First-principles data

Q: What does r²SCAN+rVV10 give for B1-phase GaN with Mg occupying 8.33% and Ta occupying 4.17% of cation sites (fully relaxed, single Ga42Mg4Ta2N48 SQS)?
A: The effective coordination number (ECN) of Ga is 5.9, the mean bond length of gallium atoms is 2.106 angstrom, the effective coordination number (ECN) of Ta is 5.8, the mean bond length of tantalum atoms is 2.087 angstrom, the effective coordination number (ECN) of Mg is 6.0 and the mean bond length of magnesium atoms is 2.185 angstrom.

Task: estimate the r²SCAN+rVV10 result for layered hexagonal (held flat) GaN with Be on 4.17% of the cation sites and Zr on 4.17% of the cation sites (stress-free, one quasi-random Ga44Be2Zr2N48 cell).
Answer: effective coordination number (ECN) of Ga 3.5, mean bond length of gallium atoms 1.935 angstrom, effective coordination number (ECN) of Be 3.0, mean bond length of beryllium atoms 1.747 angstrom, effective coordination number (ECN) of Zr 4.2 and mean bond length of zirconium atoms 2.073 angstrom

Task: estimate the r²SCAN+rVV10 result for layered hexagonal (held flat) GaN with Li on 8.33% of the cation sites and Ta on 8.33% of the cation sites (stress-free, one quasi-random Ga40Li4Ta4N48 cell).
Answer: effective coordination number (ECN) of Ga 3.7, mean bond length of gallium atoms 1.953 angstrom, effective coordination number (ECN) of Li 3.6, mean bond length of lithium atoms 2.039 angstrom, effective coordination number (ECN) of Ta 4.2 and mean bond length of tantalum atoms 1.979 angstrom